Computed values

When substitutional mercury on the indium site (Hg_In) in TiAl3-type InPd3 (I4/mmm, No. 139) (substituted fraction x = 1/8) is calculated with r2SCAN+SOC, the DOS within ~0.4 eV of E_F is 0.519 states/eV per atom.
When monoclinic Y3La3P2As4 (C2, No. 5) is calculated with HSE (remark: doubtful: it includes the strain energy of another functional's geometry), the mixing enthalpy with respect to Immm La3PAs2 and Immm Y3PAs2 is 24.66 meV atom⁻¹.
When Zn substituting for Cu in stannite Cu2CdSiTe4 (I-42m) (1 in 8) is calculated with GGA-PBEsol, the calculated max. energy gap near E_F is 0.243 eV and the calculated HOMO-LUMO gap is 0.000 eV.
We ran HSE on a two-dimensional (2D) nanosheet of ordered Zr0.5Ti0.5I2 (remark: doubtful: the cells may be in different spin or electronic states, so their differences needn't come from the stated change) and found that its calculated max. energy gap near E_F is 0.589 eV.
We ran HSE on monoclinic Ga4Au2AgCuO8 (C2/m, No. 12) and found that its ΔE_f is -1.3 eV/atom.
When a neutral antimony-on-sulfur antisite defect (Sb_S) (site 3 of 3) in trigonal SbS (P-3m1, No. 164) (36-atom supercell, Sb-rich conditions) is calculated with LDA (remark: doubtful: it relaxed to a cell whose proportions differ from the given one's by over 8%), the defect formation enthalpy ΔH_f is 0.9 eV.
We ran mBEEF on a neutral Fe-on-Cr antisite in Fe2CrCSn (P4/mmm) (30-atom cell, from the pure elements) (remark: doubtful: it includes the strain energy of another functional's geometry) and found that its defect formation enthalpy ΔH_f is 0.0 eV.
We ran HSE on the (100) tetragonal silver tantalate surface (P4/mbm, No. 127) (8.3 Å thick layer) and found that its electron affinity χ is 3.5 eV.
We ran v2-sregTM on a slab cut parallel to the (110) plane of Ga2PdRu (about 9 Å thick, with aluminum in place of the outermost gallium) and found that its DOS within ~0.2 eV of E_F is 0.428 states/eV per atom.
We ran r²SCAN on the (110) surface of Co5Pt4 (I4/mmm) (11.1 Å film) and found that its surface energy σ is 1.9 J/m².
When PbSb2O6-type calcium metaantimonate is calculated with SCAN, the electron band mass is 0.40 m₀.
Experimentally, undoped WO3 (monoclinic) has a band gap of 2.6 eV (approximate value). We ran DD-RSH-CAM on substitutional magnesium on the tungsten site (Mg_W) in α-tungsten trioxide (P4/ncc, No. 130) (substituted fraction x = 1/8) (remark: doubtful: the cells may differ in a second way, such as a distortion that only some of them made, so their differences needn't come from the stated change) and found that its calculated max. energy gap near E_F is 1.683 eV.
We ran LDA on a neutral vacancy on the rhodium sublattice (V_Rh) in orthorhombic CoRh2IrO8 (Cmmm, No. 65) (relative to the pure elements, supercell of 24 atoms) (remark: doubtful: it includes the strain energy of another functional's geometry) and found that its defect formation enthalpy ΔH_f is 5.2 eV.
We ran GGA-PBEsol on substitutional iodine on the sulfur site (I_S) in triclinic Tl4HgS2 (P-1, No. 2) (substituted fraction x = 1/10) (remark: doubtful) and found that its energy of substitution is -0.3 eV.
When a neutral vacancy on the tellurium sublattice (V_Te) (site 4 of 5) in monoclinic ordered Cd0.4Zn0.6Te (Cm, No. 8) (relative to the pure elements, supercell of 30 atoms) is calculated with r²SCAN, the defect formation enthalpy ΔH_f is 3.1 eV.
We ran TASK on a neutral vacancy on the selenium sublattice (V_Se) in orthorhombic Au2BaSiSe4 (I222, No. 23) (32-atom supercell) and found that its calculated max. energy gap near E_F is 1.925 eV and its calculated HOMO-LUMO gap is 1.925 eV.